Simulation summary

When TiTaCu (100) (space group P4/nmm, tetragonal) (6.4 Å slab) is calculated with EAM (force field), the γ_surf is 1.9 J/m^2. When Ca3Cu2O5 (010) (space group Immm, orthorhombic) (3.8 Å slab) is calculated with GGA-PBEsol, the γ_surf is 1.2 J/m^2. We ran GGA-PBEsol on AuZnGe (110) (space group F-43m, cubic) (4.3 Å slab) and found that its γ_surf is 0.9 J/m^2. We ran r2SCAN+SOC on YScInAl (110) (space group F-43m, cubic) (10.0 Å slab) and found that its γ_surf is 1.0 J/m^2. We ran GGA-PBEsol on Fe3Sn (10-10) (space group P6_3/mmc, hexagonal) (13.9 Å slab) and found that its γ_surf is 1.4 J/m^2. We ran HSE03 on La2AsTe (110) (space group P4/mmm, tetragonal) (15.6 Å slab) (remark: doubtful: it includes the strain energy of another functional's geometry) and found that its γ_surf is 0.5 J/m^2. We ran MACE-MPA-0 (machine-learned potential) on Ca2ScO3 (001) (space group Immm, orthorhombic) (19.7 Å slab) and found that its γ_surf is 0.5 J/m^2. We ran SOGGA on the (100) surface of Sr2CuGe2O7 (space group P-421m) (12.4 Å film) (remark: doubtful: it includes the strain energy of another functional's geometry) and found that its γ_surf is 0.9 J/m^2. We ran MACE-MPA-0 (machine-learned potential) on the (110) surface of Ti4WMn5 (space group P4/mmm) (8.3 Å film) and found that its γ_surf is 2.4 J/m^2. When the (100) surface of Hg2ZnS3 (space group Cmc21) (18.1 Å film) is calculated with Stillinger-Weber (force field), the γ_surf is 0.7 J/m^2. When La2NiSb (010) (space group Pnma, orthorhombic) (9.0 Å slab) is calculated with HSE (remark: doubtful: it includes the strain energy of another functional's geometry), the γ_surf is 1.0 J/m^2. When Ag7Zn2Ga2 (010) (space group Imm2, orthorhombic) (5.9 Å slab) is calculated with HSE (remark: doubtful: it includes the strain energy of another functional's geometry), the γ_surf is 0.7 J/m^2. When Ta3Al2 (100) (space group P4/mbm, tetragonal) (6.9 Å slab) is calculated with WC (remark: doubtful: it includes the strain energy of another functional's geometry), the γ_surf is 2.8 J/m^2. When Ga2Al2NP3 (11-20) (space group P3m1, trigonal) (9.2 Å slab) is calculated with PBEsol+D3 (remark: doubtful: it includes the strain energy of another functional's geometry), the γ_surf is 0.6 J/m^2. We ran MACE-MPA-0 (machine-learned potential) on MgSc5Ni4 (110) (space group P4/mmm, tetragonal) (8.9 Å slab) and found that its γ_surf is 1.0 J/m^2. When the (101) surface of Ga2SnBi2 (space group I4/mmm) (7.5 Å film) is calculated with PBEsol+D3 (remark: doubtful: it includes the strain energy of another functional's geometry), the γ_surf is 0.6 J/m^2. We ran r²SCAN on Ba2PN3 (001) (space group P-1, triclinic) (18.8 Å slab) and found that its γ_surf is 0.9 J/m^2. When MoAl (100) (space group P4/nmm, tetragonal) (6.4 Å slab) is calculated with WC (remark: doubtful: it includes the strain energy of another functional's geometry), the γ_surf is 2.8 J/m^2. We ran r²SCAN on α-RuP4 (010) (space group P2_1/c, monoclinic) (11.6 Å slab) and found that its γ_surf is 1.9 J/m^2. When TaW3 (010) (space group Immm, orthorhombic) (9.0 Å slab) is calculated with MACE-MPA-0 (machine-learned potential), the γ_surf is 3.2 J/m^2. We ran HSE on Ta2Mo2C3 (010) (space group C2/m, monoclinic) (4.6 Å slab) (remark: doubtful: it includes the strain energy of another functional's geometry) and found that its γ_surf is 3.3 J/m^2. When the (010) surface of SrTaF7 (space group P21/m) (7.2 Å film) is calculated with DFT-LDA (remark: doubtful: it includes the strain energy of another functional's geometry), the γ_surf is 0.5 J/m^2. When the (001) surface of AuIn (space group Cmcm) (12.8 Å film) is calculated with GGA-PBEsol, the γ_surf is 0.9 J/m^2. When La2CrO6 (001) (space group C2/c, monoclinic) (16.0 Å slab) is calculated with BEEF-vdW (remark: doubtful: it includes the strain energy of another functional's geometry), the γ_surf is 0.6 J/m^2.